[RPBE//r2SCAN+rVV10] hydroxylated bixbyite Y2O3(111), with 3.1 bridging OH per nm², etch step *Y + *OH + HF(g) + H2O(g) → *Y-F + H2O(g) + H2O(g) (HF turning OH into H2O, with H2O as the proton's relay), A = 1.94 nm² per surface cell (remark: not checked against measurements): ΔE_co-ads of the two molecules prior to reaction (negative means binding) = -0.80 eV, reaction energy ΔE = E(separated products) − E(separated reactants) = -0.69 eV, ΔE_rxn (separated reactants → adsorbed products, before desorption) = -1.62 eV, energy required to desorb both product molecules into the gas phase = 0.93 eV
[harmonic transition-state theory on r2SCAN+rVV10//rev-vdW-DF2] the reaction CH2CHCH* → C2H2* + CH2* on Al-terminated Ni2Al3(10-11) (remark: the same calculation in rev-vdW-DF2 missed its lab check on barriers): log10(k_f/s⁻¹) at 200 °C = 2.2, log10(k_f/s⁻¹) at 300 °C = 4.1, log10(k_f/s⁻¹) at 400 °C = 5.4, base-10 logarithm of the per-site reverse rate constant in s⁻¹ at 300 °C and unit coverages = 0.0
[PBEsol on rescaled r2SCAN geometries] trigonal W₂C (P3̄1m), Nᵢ defect, N on the C site with the host atom pushed off it, p(NH₃) = p(H₂) = 1 bar, assuming no compound formation (remark: not checked against measurements; the lowest interstitial has a host atom off its site, which may take a high barrier to reach; in the undisturbed crystal it would dissolve less, bind to vacancies more strongly and perhaps move faster): base-10 logarithm of the solid solubility of nitrogen at 100 °C in atoms per matrix atom = -19.3, base-10 logarithm of the solid solubility of nitrogen at 400 °C in atoms per matrix atom = -10.1, base-10 logarithm of the solid solubility of nitrogen at 800 °C in atoms per matrix atom = -5.6
[LAK on r2SCAN geometries] amorphous gallium zinc oxide with an atomic Ga:Zn ratio of 1:5, Ga atom (bonded to 4 O; to 5 O without the defect; 2.47 Å from the defect) at an O vacancy with one H 2.6 Å away (charge -1; as H on metal; the missing O was bonded to 1 Ga and 2 Zn; the metals nearest to the vacant site are Zn at 1.4 Å, Zn at 1.5 Å, Zn at 1.8 Å, Ga at 2.5 Å and Zn at 2.9 Å) (remark: such values missed their lab check; a learned potential made the glass; it may ionize in a larger cell; metals trap two of the electrons, and in HSE06 such forms are almost never as stable as charge +1): ⁷¹Ga NMR quadrupolar coupling parameter C_Q = 16.7 MHz
[r2SCAN] non-crystalline In–Ga–Zn oxide with [In]:[Ga]:[Zn] = 5:1:6, O atom (bonded to 1 In and 3 Zn; 2.61 Å from the defect) at an O vacancy holding two H (charge +2; as one H on metal and a hydroxyl; the missing O was bonded to 2 In and 1 Ga; nearest metals Ga at 1.8 Å, In at 2.3 Å, In at 2.4 Å, Zn at 3.4 Å and Zn at 3.7 Å) (remark: not checked against measurements; a learned potential made the glass; without the cell's charged background, about 0.2 eV higher per unit of positive charge; with the core hole its sign may differ): O 1s binding energy shift without final-state effects, relative to the O average in the defect-free film = -0.08 eV, O 1s binding energy shift without final-state effects, relative to the same atom in the absence of the defect = 0.01 eV
[r2SCAN] amorphous indium gallium oxide with an atomic In:Ga ratio of 2:1, O atom (bonded to 2 In and 1 Ga; 1.87 Å from the defect) at interstitial H (charge -1; as a hydroxyl; nearest metals In at 2.5 Å, Ga at 2.6 Å, In at 2.6 Å, In at 2.7 Å and In at 3.3 Å) (remark: not checked against measurements; a learned potential made the glass; metals trap two of the electrons, and in HSE06 such forms are almost never as stable as charge +1; without the cell's charged background, about 0.2 eV higher per unit of positive charge; with the core hole its sign may differ): O 1s binding energy shift without final-state effects, relative to the O average in the defect-free film = -0.03 eV, O 1s binding energy shift without final-state effects, relative to the same atom in the absence of the defect = -0.37 eV
[CCSD(T)//ωB97X-D3(BJ)] the gas-phase ion-pair formation e⁻ + Nb(SiH3)F4 → NbF4⁻ + SiH3⁺ + e⁻ (remark: not checked against measurements): thermochemical threshold E_th(0 K) = 8.18 eV
[HSE06+D3(BJ)//r2SCAN+rVV10] 6-atom Nb cluster on the bare m-HfO₂(1̄11) surface, adsorbed without reacting with the surface (remark: the same calculation in r2SCAN+rVV10 missed its lab check; the flat form isn't level): total energy difference, heaped or upright configuration minus flat-lying configuration = -0.95 eV
[r2SCAN ΔSCF on r2SCAN+rVV10 geometries] GaAs(110) with one OH adsorbed at each top-layer Ga site and one H at each top-layer As site, C atom (in C2H5Zn; bonded to 3 H and C) of the adsorbed product of the step O-H* + ZnEt2 → O-ZnEt* + C2H6, areal coverage of 0.74 per square nanometer (remark: its lab check passed, but had no case like this; the surface is metastable, as it has a lower form; the product may have lower forms): C 1s BE (vs. E_vac of the adsorbate-free surface, one-point calibration to experiment) = 289.24 eV
[LDA] bilayer of BiTeI (Te-Bi-I from the bottom) sliding from AbC AbC to AbC BcA stacking, stacking sequence read from the bottom up, capital letters denote anions (remark: not checked against measurements; the LDA lacks long-range dispersion): interlayer binding energy for AbC AbC stacking = 11.65 meV Å⁻²
[BEEF-vdW on rev-vdW-DF2 geometries] bare NiAl(110), ordered monolayer of the phosphonic acid C6H7O3P (R-PO(OH)2 → RPO3H* + ½ H2, R = phenyl), 4.33 molecules per nm², 2 per cell (remark: this kind of calculation missed its lab check; such changes were mostly too negative): Φ_coated − Φ_uncoated = -1.94 eV
[LDA] Janus MoSSe homobilayer with atomic sequence Se-Mo-S-S-Mo-Se and stacking sequence AbA BcB from bottom to top, biaxially strained by +4%, stacking written from the bottom layer up, anion sites capitalized (remark: not checked against measurements; rough, as the gap is nearly or fully closed): VB edge position relative to E_vac on the upper side = -4.634 eV, E_CBM w.r.t. the vacuum above the top surface = -4.506 eV
[r2SCAN+rVV10] antipolar orthorhombic (Pbca) HfO2 with Sn on 6.25% of the cation sites, clamped to the polar phase's (111) plane at 0% biaxial strain, in its own lowest orientation, one quasi-random Hf30Sn2O64 cell: effective coordination number of Sn = 6.9, average bond length of Sn = 2.130 angstrom, effective coordination number of Hf = 6.9, average bond length of Hf = 2.136 angstrom, effective coordination number of O = 3.5, average bond length of O = 2.134 angstrom
[PBEsol ΔSCF on r2SCAN+rVV10 geometries] α-cristobalite SiO₂(101) slab with single (Q3) silanols at a coverage of 4.9 nm⁻², Br atom (bonded to In; accepting an H bond from O; one of 3 alike) of intact adsorbed InBr3, areal coverage of 0.61 per square nanometer (remark: not checked against measurements): E_B(Br 3d5/2) − E_B(Br 3d5/2, Br bonded to In in InBr₃ gas) = -0.94 eV
[harmonic transition-state theory on optB88-vdW//rev-vdW-DF2] reaction Rh(CH2CHCH2)(CO)2* → Rh(CH2CCH2)(CO)2* + H* on Si-terminated MnP-type RhSi(011) (axes b < a < c) precovered with 3.8 CH2CHCH2 per nm², lateral cell area: 1.58 nm² (remark: the same calculation in rev-vdW-DF2 missed its lab check on clean surfaces' barriers; the layer has a lower arrangement that the search missed; the surface itself rearranges; the barrier may be too low, as DFT didn't follow the whole path; may be too fast, as any rise to the separated fragments isn't counted): log10(k_f/s⁻¹) at 200 °C = -0.6, log10(k_f/s⁻¹) at 300 °C = 1.9, log10(k_f/s⁻¹) at 400 °C = 3.7
[PBEsol on r2SCAN geometries] HfC (Fm-3m), dissolved Fe, rich limits set by the pure elements or spontaneous vacancies, ignoring other compounds (remark: the same calculation in r2SCAN missed its lab check): equilibrium activation energy Q for diffusion via C vacancies in the Hf-rich limit, measured from its lowest-energy site = 2.43 eV, equilibrium activation energy Q for diffusion via C vacancies in the C-rich limit, measured from its lowest-energy site = 6.08 eV
[optB88-vdW//rev-vdW-DF2] Rh(CH2CHCH2)3 adsorbed on Rh(111) precovered with 1.9 CH2CHCH2 per nm², 1.57 nm² cell (remark: the same calculation in rev-vdW-DF2 missed its lab check on clean surfaces): surface binding energy of the adsorbate, E_b (negative if bound) = -1.56 eV
[r2SCAN] Ir-site W at the [11̄0] symmetric tilt Σ3 (112) grain boundary in CsCl-type IrAl, most open Ir substitutional site, solute coverage 1/0.88 nm⁻² (remark: not checked against measurements): solute segregation energy, referenced to a substitutional site in bulk IrAl (negative values favour segregation) = -0.13 eV
[r2SCAN] orthorhombic MoN (Pnma), S bound to the Mo vacancy, S adjacent to 5 Mo and 4 N, with off-site displacement of host N (remark: rough, from a coarse k-mesh): relaxation volume = 12.2 Å3
[LAK on r2SCAN geometries] amorphous indium zinc oxide with an atomic In:Zn ratio of 1:2, Zn atom (bonded to 5 O; 2.45 Å from the defect) at interstitial H (charge -1; as a hydroxyl; nearest metals Zn at 2.4 Å, Zn at 2.5 Å, Zn at 2.5 Å, Zn at 2.5 Å and In at 3.1 Å) (remark: such values missed their lab check; a learned potential made the glass; it may ionize in a larger cell; metals trap two of the electrons, and in HSE06 such forms are almost never as stable as charge +1; includes a lasting rearrangement of the glass): electric quadrupole interaction constant C_Q(⁶⁷Zn) = 17.9 MHz
[r2SCAN+rVV10] clean AlN(10-10), reaction SiH2Cl2(g) → SiH2Cl* + Cl* (dissociative adsorption; SiH2Cl goes to the N atom and Cl to the Al atom) at two bonded surface atoms (bare Al and bare N), 1.23 nm² cell (remark: the path is probably at a poor site; charges from the smooth valence density): q_Bader of the atoms that came from the gas, with the products adsorbed = -0.13 e
[r2SCAN+rVV10 on r2SCAN geometries] initially clean Mo(110) with 3.6 Br atoms added per nm², recoil ejection of MoBr from the surface, kick along the outward normal to the group MoBr as a whole with ligands that it shared with its neighbours, which has 10 Mo-Mo and 2 Br-Mo bonds to the surface and whose Mo lies 2.07 Å below the highest atom, 0.84 nm² cell at 0 K (remark: the same calculation in r2SCAN missed its lab check on differences between elements' cohesive energies): unrelaxed removal energy of neutral MoBr (all atoms fixed) = 8.93 eV
[PBE0-D3(BJ)//ωB97X-D3(BJ)] the gas-phase dissociative electron attachment e⁻ + VO(OEt)3 → V(OEt)3 + O⁻ (remark: not checked against measurements): thermochemical threshold E_th(0 K) = 4.54 eV
[binary-encounter-Bethe (BEB) theory on Hartree-Fock orbitals with an ωB97M-V threshold] gaseous CoCp(C2Me2)(CO), name: (2-butyne)(carbonyl)(cyclopentadienyl)cobalt (remark: not checked against measurements; its ionization threshold is unsure): maximum total ionisation cross section by electron impact = 25.7 Å², electron energy E_max at peak ionization cross section = 84 eV
[LAK on r2SCAN geometries] amorphous In-Zn oxide (In:Zn = 5:1), In atom (bonded to 5 O at 2.04 to 2.41 Å), defect-free, quenched sample 7 (remark: such values missed their lab check, which had only other elements; a learned potential made the glass): ¹¹⁵In quadrupolar coupling constant C_Q = 151 MHz
[r2SCAN+rVV10 on r2SCAN geometries] an extra Ir atom in phosphosilicate glass with one P to eight Si, mean over cells' lowest sites (remark: not checked against measurements; the glass is a bond-switching model; inside a band): (3+/2+) defect level above the top of the valence band = -0.54 eV
[r2SCAN] non-crystalline In–Ga–Zn oxide with [In]:[Ga]:[Zn] = 3:2:1, Ga atom (bonded to 4 O; 3.44 Å from the defect) at interstitial H (charge -1; as H on metal; nearest metals Zn at 1.8 Å, In at 1.8 Å, In at 2.7 Å, Zn at 3.3 Å and Zn at 3.3 Å) (remark: such values missed their lab check; a learned potential made the glass; usually not the lowest form at this charge): ⁷¹Ga NMR quadrupolar coupling parameter C_Q = 22.1 MHz, electric-field-gradient (EFG) asymmetry η = 0.45
[HISS] an O vacancy near the interface of amorphous SiO2 on β-Ga2O3(-201), 6.1 Å into the β-Ga2O3 from interface 2, at a site bonded to 4 Ga (remark: one site in one model; a metastable level in HSE06; not converged with the cell's size; an unsure charge correction; the same calculation in HSE06 missed its lab check): (+2/+1) CTL referenced to the VBM of β-Ga₂O₃ = 4.10 eV
[r2SCAN+rVV10] one O atom on free-standing monolayer h-BN with a four-atom hole (one N and its three neighbours) whose 6 rim atoms are replaced by O, at the landing position (remark: bonds of the sheet break open): calculated band gap at Γ for a periodic sheet of 68 atoms = 5.31 eV
[r2SCAN-D4/SMD//B3LYP-D4 with 12 explicit outer waters] binding of C₂O₄²⁻ to [Ru(C₂O₄)(H₂O)₄] in water to give [Ru(C₂O₄)₂(H₂O)₂]²⁻ and 2 H₂O, ligand, in any protonation state: oxalate (remark: the same calculation in ωB97M-V/SMD missed its lab check; the method's mean absolute error on like measurements is 2.9 log units): log₁₀ K_bind (25 °C) = 5.6
[ωB97M-V//r2SCAN+rVV10] hydroxylated α-Al2O3(0001), with 15.3 bridging OH per nm², reaction O-H* + O-SiHCl2* → (O)2SiHCl* + HCl (later ligand exchange; following O-H* + SiHCl3 → O-SiHCl2* + HCl; the grafted Si is bonded to one O of the surface), 1.37 nm² cell (remark: not checked against measurements): reaction energy including product desorption, at the best site found = 0.45 eV
[r2SCAN+rVV10] Ge(100)-(2×1):H with one H per dimer atom, etch step (*Ge)2(*GeH)Ge(OH) + H2O(g) + H2O(g) → (*Ge)(*GeH)Ge(OH)2 + *GeH + H2O(g) (H2O breaking the Ge-Ge back bond, with a second H2O as the proton's relay), 1.28 nm² slab model: Ge-O distance at the transition state (a bond that the reaction forms) = 1.87 Å, O-H distance at the transition state (a bond that the reaction forms) = 1.06 Å, Ge-H distance at the transition state (a bond that the reaction forms) = 1.81 Å, transition-state O-H bond length, shorter of the two bonds broken = 1.23 angstrom, O-H bond length at the saddle point, longer of two broken bonds = 1.41 angstrom, scissile Ge–Ge bond length in the transition-state geometry = 3.42 angstrom